First-principles data

r²SCAN+rVV10 run on Ba2LiGeH (P2_1/m) finished: effective mass of holes in the b direction = 0.43 m_e, hole effective mass m_h* at 3° from [001] = 0.74 m_e, m_h* (3° from a*) = 3.6 m_e